Computed values

Calculations on tetragonal Cu3FeRa2As4 (space group P42/mcm) with r2SCAN yield a maximum atomic magnetic moment μ_max of 3.02 Bohr magnetons, a saturation magnetisation μ_0M_s of 0.18 T, an absolute DOS spin polarization at EF of 51 % and an energy by which FM order is favored over the best competing order of 41 meV per magnetic atom. With r2SCAN, we obtain for tetragonal Cu6KO8 (space group P42/nmc) (remark: the magnetic order is undecided) a maximum atomic magnetic moment μ_max of 0.42 Bohr magnetons, a saturation magnetisation μ_0M_s of 0.00 T, an absolute DOS spin polarization at EF of 0.00 % and an energy by which FM order is favored over the best competing order of -1 meV per magnetic atom. Calculations on orthorhombic MoMn3CoN5 (space group Cmc21) with r2SCAN yield a maximum atomic magnetic moment μ_max of 3.38 Bohr magnetons, a saturation magnetisation μ_0M_s of 0.00 T, an absolute DOS spin polarization at EF of 0.00 % and an energy by which FM order is favored over the best competing order of -121 meV per magnetic atom. Calculations on tetragonal Nb3Lu2N (space group P4/nmm) with r2SCAN yield a maximum atomic magnetic moment μ_max of 0.08 Bohr magnetons, a saturation magnetisation μ_0M_s of 0.02 T and an absolute DOS spin polarization at EF of 2 %. Calculations on rhombohedral Gd3O(CO3)3(OH) (space group R32) with HSE06 (remark: the magnetic order is undecided) yield a maximum atomic magnetic moment μ_max of 6.83 Bohr magnetons, a saturation magnetisation μ_0M_s of 0.00 T and an energy by which FM order is favored over the best competing order of 0.0 meV per magnetic atom. With r2SCAN, we obtain for orthorhombic GaMnCa2O5 (space group Ima2) (remark: the magnetic order is undecided) a maximum atomic magnetic moment μ_max of 3.29 Bohr magnetons, a saturation magnetisation μ_0M_s of 0.42 T, an absolute DOS spin polarization at EF of 100 % and an energy by which FM order is favored over the best competing order of 9 meV per magnetic atom. Calculations on Ti4W6O25 (space group I-4) with r²SCAN+U (remark: the magnetic order is undecided) yield a maximum atomic magnetic moment μ_max of 0.63 Bohr magnetons, a saturation magnetisation μ_0M_s of 0.05 T, an absolute DOS spin polarization at EF of 89 % and an energy by which FM order is favored over the best competing order of 0.0 meV per magnetic atom. With r2SCAN, we obtain for triclinic TcMo2PaIn17O36 (space group P1) (remark: the magnetic order is undecided) a maximum atomic magnetic moment μ_max of 1.72 Bohr magnetons. Calculations on Mn3AlN (space group Pm-3m) with r²SCAN+rVV10 yield a maximum atomic magnetic moment μ_max of 2.88 Bohr magnetons, a saturation magnetisation μ_0M_s of 0.00 T, an absolute DOS spin polarization at EF of 0.00 % and an energy by which FM order is favored over the best competing order of -69 meV per magnetic atom. With r²SCAN+rVV10, we obtain for hexagonal Ta3TiS6 (space group P63/mcm) (remark: the magnetic order is undecided) a maximum atomic magnetic moment μ_max of 0.80 Bohr magnetons, a saturation magnetisation μ_0M_s of 0.07 T, an absolute DOS spin polarization at EF of 80 % and an energy by which FM order is favored over the best competing order of 0.0 meV per magnetic atom. Calculations on monoclinic Fe13O20 (space group P21/c) with r2SCAN yield a maximum atomic magnetic moment μ_max of 3.70 Bohr magnetons, a saturation magnetisation μ_0M_s of 0.00 T and an energy by which FM order is favored over the best competing order of -364 meV per magnetic atom. Calculations on monoclinic RhLa4Te3 (space group P2/c) with r²SCAN+rVV10 (remark: the magnetic order is undecided) yield a maximum atomic magnetic moment μ_max of 0.08 Bohr magnetons, a saturation magnetisation μ_0M_s of 0.04 T, an absolute DOS spin polarization at EF of 39 % and an energy by which FM order is favored over the best competing order of 4 meV per magnetic atom. With r²SCAN+rVV10, we obtain for orthorhombic FeBaO4 (space group Pnma) a maximum atomic magnetic moment μ_max of 1.27 Bohr magnetons, a saturation magnetisation μ_0M_s of 0.00 T and an energy by which FM order is favored over the best competing order of -7 meV per magnetic atom. Calculations on tetragonal Pt5Ni2Co2 (space group I4/mmm) with r2SCAN yield a maximum atomic magnetic moment μ_max of 2.23 Bohr magnetons, a saturation magnetisation μ_0M_s of 0.75 T, an absolute DOS spin polarization at EF of 62 % and an energy by which FM order is favored over the best competing order of 7 meV per magnetic atom. Calculations on rhombohedral TaBaF6 (space group R-3) with r2SCAN yield a maximum atomic magnetic moment μ_max of 0.38 Bohr magnetons, a saturation magnetisation μ_0M_s of 0.00 T and an energy by which FM order is favored over the best competing order of -2 meV per magnetic atom. Calculations on monoclinic V3ZnO8 (space group C2/c) with r²SCAN+U yield a maximum atomic magnetic moment μ_max of 0.70 Bohr magnetons, a saturation magnetisation μ_0M_s of 0.08 T and an energy by which FM order is favored over the best competing order of 1 meV per magnetic atom.